I-precovered Mo(110) (5.3 I per nm²) with adsorbed HI, supercell area of 1.12 nm² / RPBE//rev-vdW-DF2 (remark: the same calculation in rev-vdW-DF2 missed its lab check on clean surfaces) / ΔE$_{ads}$ (negative for stable adsorption): 0.26 eV
AlCpI2 adsorbed on Al-terminated D023-ZrAl3(110) / rev-vdW-DF2 (remark: this method missed its lab check; some starts fell apart, so it may be short-lived) / ΔE$_{ads}$ (negative for stable adsorption): -2.48 eV / ΔE$_{f}$ [Al(s), CH$_{4}$(g), HI(g), H$_{2}$(g) reference]: 1.40 eV
CH2 adsorbed on α-cristobalite SiO2(101) with 2.4 OSiMe3 and 2.4 OH per nm², coverage 0.61 per nm², intact / rev-vdW-DF2//r2SCAN+rVV10 (remark: not checked against measurements; distant slab atoms move, so it may depend on the cell's size; one of several forms of this termination; at best metastable, as a reacted form is lower in r2SCAN+rVV10) / binding energy to the surface (negative if bound): -0.26 eV
adsorbed H$_{2}$O$_{2}$ on Me-amd-precovered (2.5 nm⁻²) Rh(111), 1.57 nm² cell, Me-amd: N,N'-dimethylacetamidinate / optB88-vdW//rev-vdW-DF2 (remark: the same calculation in rev-vdW-DF2 missed its lab check on clean surfaces) / ΔE$_{ads}$ (negative for stable adsorption): -0.93 eV
SiH$_{2}$Cl$_{2}$ adsorbate on the CoSi(100) slab with mixed Co–Si termination and a pre-existing adlayer of 4.3 PF$_{3}$ units per nm², supercell area of 1.17 nm² / rev-vdW-DF2 (remark: this method missed its lab check on clean surfaces) / ΔE$_{ads}$ (negative for stable adsorption): -0.89 eV
benzenamine adsorbed on clean GaP(110), associative (non-dissociative) adsorption at 0.80 nm⁻² / RPBE-D3//r2SCAN+rVV10 (remark: the same calculation in r2SCAN+rVV10 missed its lab check) / binding energy to the surface (negative if bound): -1.22 eV
IrF$_{3}$ adsorbate on Ir(100) / RPBE//rev-vdW-DF2 (remark: the same calculation in rev-vdW-DF2 missed its lab check) / ΔE$_{ads}$ (negative for stable adsorption): -3.32 eV / formation energy referenced to solid Ir and gas-phase HF and H$_{2}$: 1.60 eV
RuF3 adsorbed on the Al/Ru-terminated RuAl(110) surface / r2SCAN+rVV10//rev-vdW-DF2 (remark: the same calculation in rev-vdW-DF2 missed its lab check; the slab's lower magnetic state isn't used) / ΔE$_{ads}$ (negative for stable adsorption): -5.24 eV / formation energy referenced to solid Ru and gas-phase HF and H$_{2}$: -1.23 eV